We ran DFT-r2SCAN on a neutral Nb-on-Rh antisite in Nb3Rh (Fm-3m) (32-atom cell) and found that its mean outward shift of the defect site's first shell of neighbours is 0.023 Å and its largest shift of a host atom is 0.023 Å.

We ran r²SCAN+D3(BJ) on a neutral vacant oxygen site in RbO8 (P4/mmm) (supercell size: 36 atoms) and found that its mean outward shift of the defect site's first shell of neighbours is -0.050 Å and its largest shift of a host atom is 0.850 Å.

We ran DFT-r2SCAN on a neutral vacant antimony site (next to 3 Al and 1 Ga) in Ga4Al3Sb7 (R3) (supercell size: 28 atoms) and found that its mean outward shift of the defect site's first shell of neighbours is -0.275 Å and its largest shift of a host atom is 0.538 Å.

We ran DFT-r2SCAN on a neutral vacant bromine site (site 1 of 3) in Li3Tl2Br5 (C2/m) (supercell size: 30 atoms) and found that its mean outward shift of the defect site's first shell of neighbours is -0.039 Å and its largest shift of a host atom is 0.218 Å.

We ran DFT-HSE06 on a neutral vacant sulfur site in barium thioaluminate (BaAl2S4) (P4/nbm) (supercell size: 28 atoms) and found that its mean outward shift of the defect site's first shell of neighbours is -0.147 Å and its largest shift of a host atom is 0.209 Å.

We ran DFT-r2SCAN on a neutral vacant silicon site in Sc4SiTe3 (P2/c) (supercell size: 32 atoms) and found that its mean outward shift of the defect site's first shell of neighbours is 0.186 Å and its largest shift of a host atom is 0.331 Å.

We ran DFT-r2SCAN on a neutral Al vacancy (next to 4 Al, 1 Nb and 7 Ti) in Ti5NbAl6 (Immm) (36-atom cell) and found that its mean outward shift of the defect site's first shell of neighbours is 0.006 Å and its largest shift of a host atom is 0.028 Å.

We ran DFT-r2SCAN on a neutral Zn vacancy (site 4 of 6) in MgZn6S7 (R3m) (42-atom cell) and found that its mean outward shift of the defect site's first shell of neighbours is 0.012 Å and its largest shift of a host atom is 0.062 Å.

We ran DFT-r2SCAN on a neutral vacant manganese site (site 1 of 2) in Nb4Mn3Fe (Pmmm) (supercell size: 32 atoms) and found that its mean outward shift of the defect site's first shell of neighbours is -0.048 Å and its largest shift of a host atom is 0.052 Å.

When a neutral vacant calcium site (next to 9 Ca and 3 La) in Ca4La (R-3m) (supercell size: 35 atoms) is calculated with DFT-r2SCAN, the mean outward shift of the defect site's first shell of neighbours is -0.026 Å and the largest shift of a host atom is 0.255 Å.

We ran DFT-PBEsol on neutral antisite aluminum on the iron sublattice in MnFeAl2 (Cmcm) (supercell size: 32 atoms) (remark: doubtful: the result may have an error that comes from the set-up or the analysis) and found that its mean outward shift of the defect site's first shell of neighbours is 0.052 Å.

We ran DFT-r2SCAN on a neutral vacant nickel site (site 2 of 2) in Ni2CuIn (I-4m2) (supercell size: 32 atoms) and found that its mean outward shift of the defect site's first shell of neighbours is -0.001 Å and its largest shift of a host atom is 0.078 Å.